Simulation summary

rev-vdW-DF2 predicts that an O$_{\mathrm{i}}$ (q = 0) center in AlAsGa$_2$P$_2$ in No. 25 (24-atom host supercell, chemical potentials taken from the elemental phases) (remark: doubtful: it includes the strain energy of another functional's geometry) has a formation energy of -1.47 eV.
r²SCAN+D3(BJ) gives a V$_{\mathrm{Cl}}$ (q = 0) center in tetragonal bismuth oxychloride (24-atom host supercell, chemical potentials taken from the elemental phases) a formation energy of 3.82 eV.
r²SCAN+SOC predicts that a V$_{\mathrm{Ba}}$ (q = 0) center (site 2 of 2) in ordered BaSe$_{1.5}$S$_{0.5}$ in No. 1 (36-atom host supercell, chemical potentials taken from the elemental phases) (remark: doubtful: it includes the strain energy of another functional's geometry) has a formation energy of 6.86 eV.
DFT-HSE06 predicts that a neutral O vacancy (site 2 of 2) in K2SnTeO6 in R3 (30-atom cell, from the pure elements) has a formation energy of 2.87 eV.
r²SCAN+rVV10 predicts that a V$_{\mathrm{S}}$ (q = 0) center (site 2 of 2) in GaIn$_5$S$_2$Se$_4$ in No. 156 (36-atom host supercell, chemical potentials taken from the elemental phases) has a formation energy of 2.87 eV.
PET-MAD-S 1.6 (machine-learned potential) gives a Ge$_{\mathrm{i}}$ (q = 0) center in As$_2$Fr$_2$Ge in No. 15 (30-atom host supercell, chemical potentials taken from the elemental phases) a formation energy of 1.42 eV.
DFT-HSE06 predicts that a Ta$_{\mathrm{Zr}}$ (q = 0) center in Hf$_3$N$_8$TaZr$_3$ in No. 166 (30-atom host supercell, chemical potentials taken from the elemental phases) (remark: doubtful: it includes the strain energy of another functional's geometry) has a formation energy of 1.90 eV.
DFT-PBEsol predicts that a neutral Ti vacancy (next to 6 Ge, 3 Ni and 1 Pt) in Ti3Pt2NiGe3 in P3m1 (36-atom cell, from the pure elements) has a formation energy of 4.57 eV.
PET-OMat-S (machine-learned potential) predicts that a Pb$_{\mathrm{Sn}}$ (q = 0) center in MgPbS$_3$Sn in No. 156 (24-atom host supercell, chemical potentials taken from the elemental phases) has a formation energy of -0.23 eV.
DFT-PBEsol gives a V$_{\mathrm{Ti}}$ (q = 0) center in Mo$_3$Ta$_2$Ti in No. 123 (24-atom host supercell, chemical potentials taken from the elemental phases) a formation energy of 4.22 eV.
DFT-PBEsol predicts that a neutral Sc vacancy (next to 1 As and 5 S) in Sc4AsS3 in I4/mmm (32-atom cell, from the pure elements) has a formation energy of 1.87 eV.
DFT-PBEsol predicts that a N$_{\mathrm{i}}$ (q = 0) center in CLaSc in No. 59 (36-atom host supercell, chemical potentials taken from the elemental phases) has a formation energy of -2.70 eV.
DFT (LDA) predicts that a Ge$_{\mathrm{i}}$ (q = 0) center in Al$_2$GeLa$_2$ in No. 63 (30-atom host supercell, chemical potentials taken from the elemental phases) (remark: doubtful: it includes the strain energy of another functional's geometry) has a formation energy of 1.29 eV.
PET-OMat-S (machine-learned potential) gives a S$_{\mathrm{i}}$ (q = 0) center in MoS$_6$Se$_2$W$_3$ in No. 187 (36-atom host supercell, chemical potentials taken from the elemental phases) (remark: doubtful: it includes the strain energy of another functional's geometry) a formation energy of 1.81 eV.
DFT-r2SCAN gives a neutral Mn vacancy in MnPdNi2 in P4/mmm (32-atom cell, from the pure elements) a formation energy of 2.68 eV.
rVV10 predicts that a Nb$_{\mathrm{W}}$ (q = 0) center (site 2 of 2) in MoNbSe$_8$W$_2$ in No. 8 (24-atom host supercell, chemical potentials taken from the elemental phases) has a formation energy of -0.96 eV.